First-principles data

Sn<sub>7</sub>SiO<sub>16</sub> (space group Immm) | r2SCAN's bands fitted to HSE06's (with spin-orbit coupling) | HSE06 band gap of the underlying bands, including spin–orbit coupling: 3.01 eV
MgSb<sub>4</sub>Te<sub>7</sub> (space group P-3m1) | r2SCAN's bands fitted to HSE06's (with spin-orbit coupling) | HSE06 band gap of the underlying bands, including spin–orbit coupling: 0.12 eV
Na2CuAs (space group Cmcm) | r2SCAN's bands fitted to HSE06's (with spin-orbit coupling) | HSE06 band gap of the underlying bands, including spin–orbit coupling: 1.27 eV
MgCd<sub>2</sub>Te<sub>3</sub> (space group Cc) | r2SCAN's bands fitted to HSE06's (with spin-orbit coupling) | HSE06 band gap of the underlying bands, including spin–orbit coupling: 1.86 eV